1. amorphous Ga-Zn-O with Ga:Zn = 1:5, Zn atom (bonded to 4 O; 3.06 Å from the defect) at interstitial H (charge +1; as a hydroxyl; nearest metals Zn at 2.3 Å, Zn at 2.3 Å, Zn at 2.5 Å, Zn at 2.6 Å and Zn at 2.6 Å): DFT-r2SCAN (remark: not checked against measurements; a learned potential made the glass; without the cell's charged background, about 0.2 eV higher per unit of positive charge; with the core hole its sign may differ) initial-state chemical shift of the Zn 1s binding energy from its mean in the defect-free film 0.38 eV, initial-state zinc 1s core-electron binding energy minus that of the same atom without the defect 0.07 eV